First-principles data

amorphous oxide of In and Ga in the atomic ratio 2:1, In atom (neighbours O at 2.24, 2.24, 2.26, 2.28, 2.31 and 2.36 Å; H at 1.91 Å; nearest metal Ga at 3.33 Å; 1.91 Å from the defect) at an O vacancy holding one H (charge +1; as H on metal; the missing O was bonded to 4 In; nearest metals In at 2.0 Å, In at 2.3 Å, In at 2.4 Å, In at 2.5 Å and In at 3.3 Å) by HSE06 ΔSCF on r2SCAN geometries (remark: not checked against measurements; a learned potential made the glass; includes a lasting rearrangement of the glass; without the cell's charged background, about 0.2 eV higher per unit of positive charge) -> In 3d chemical shift in binding energy, referenced to the average of all In sites in the defect-free film 0.27 eV
a 4-atom Co cluster on TiN(111), with a full layer of NH in the places of the next N by r2SCAN+rVV10 (remark: an idealized termination; this method missed its lab check; reactions weren't searched for, so a lower one may exist) -> ΔE (surface-bond-breaking vs lowest-energy intact configuration) -0.63 eV
atomic Cl adsorbate on the Ru(101̄1) slab, Cl areal density 1.5 nm⁻², minimum-energy site by RPBE on rescaled rev-vdW-DF2 geometries (remark: the same calculation in rev-vdW-DF2 missed its lab check on pure metals) -> E_ads (Cl, ref. HCl − ½ H₂ gas), negative if exothermic -1.33 eV
gas-phase dissociative ionization e⁻ + MoCl3(NMe2) → MoCl2(NMe2)⁺ + Cl + 2 e⁻ by CCSD(T)//ωB97X-D3(BJ) (remark: not checked against measurements) -> thermochemical reaction threshold ΔE(0 K) 11.04 eV
gas-phase dissociation TiCl4(thf)⁺ → TiCl3(thf)⁺ + Cl, thf: tetrahydrofuran by ωB97M-V//ωB97X-D3(BJ) (remark: not checked against measurements) -> fragmentation energy at 0 K 0.59 eV
amorphous Ta2O5, one Kr atom, at one cell's bottleneck, in a ring of 6 Ta and 6 O atoms, centred 1.66 Å from the nearest atom of the undisturbed glass, closest contact Kr to O 2.50 Å, at the transition state by r2SCAN+rVV10 (remark: a learned potential made the glass; bonds of the glass change; one of the path's saddles is unconfirmed, so the barrier may be too low) -> q_Bader(Kr) 0.06 e, displacement of the most displaced atom of the amorphous host 2.01 Å, glass strain energy 2.98 eV, strain energy remaining after removal of the gas 1.43 eV
ferroelectric LiNbO₃, In_Nb by HSE06 (remark: this charge state isn't settled) -> In dopant offset from the lattice site at q = +1 0.23 Å
α-cristobalite SiO₂ (101) slab, NH₂ coverage 4.9 nm⁻², etch step (*O)3SiF + H2O(g) → (*O)2SiF(OH) + *OH (H2O breaking the Si-O back bond), supercell cross-section 1.63 nm² by HSE06-D3(BJ)//r2SCAN+rVV10 with a ωB97M-V cluster correction (remark: r2SCAN+rVV10 missed its lab check on barriers; the surface is metastable, as it has a lower form) -> reaction barrier measured from the adsorbed initial state 1.52 eV, ΔETS vs. isolated reactants 1.03 eV, backward activation energy Ea,b 1.16 eV
diamond cubic Si [Fd3̄m], Ta_Si, relaxed off-site Ta configuration, +1 charge state by HSE06 (partly with r2SCAN force constants) + T-matrix (remark: not checked against measurements; from a small supercell, whose images affect the defect strongly) -> first (lowest) phonon-scattering resonance frequency, from phase shifts, whether sharp or broad 2.2 THz
Pt [Fm3̄m], S solute substituting for Pt at the 60° dislocation with Burgers vector 1/2⟨110⟩, slip vector 1/2⟨110⟩ on (111), line sense along ⟨110⟩, one defect per 8.3 Å of dislocation length by r2SCAN on PBEsol geometries (remark: this method missed its lab check in other metals) -> segregation energy to the dislocation, sign chosen so that positive means attraction 1.42 eV
(V_O + H) near the interface of amorphous SiO₂ with overlying monoclinic HfO₂(001), 0.2 Å from interface 1 in m-HfO₂ by HSE06 (remark: one site in one model; the defect moves or rebonds away from this site; its depth differs with its charge) -> net magnetic moment (spin only) in charge state 0 1 μB, nearest-neighbour distance of the H atom (H–Si), q = 0 1.474 Å, atomic charge of H in the intrinsic atomic orbital basis, charge state 0 -0.18 e, largest atomic Hirshfeld spin population, on Hf, charge state 0 0.42 μB
SiO₂/Si₀.₇₅Ge₀.₂₅(110) stack with the Si₀.₇₅Ge₀.₂₅ coherently strained to silicon, Si atom (bonded to 3 O at 1.60 to 1.64 Å and 1 Si at 2.42 Å; 1.2 Å from the defect's centre; 1.8 Å into the amorphous SiO2 from the interface) at an O vacancy (charge 0; 0.6 Å into the amorphous SiO2 from the interface) in a stack by r2SCAN ΔSCF on HSE06 geometries (remark: atoms' shifts narrowly missed their lab check; one small model of the interface; the frozen core made Si's shifts 12% too large in test molecules; includes this model's interface dipole) -> ΔBE(Si 2p) vs. the interior average of defect-free Si₀.₇₅Ge₀.₂₅ 2.65 eV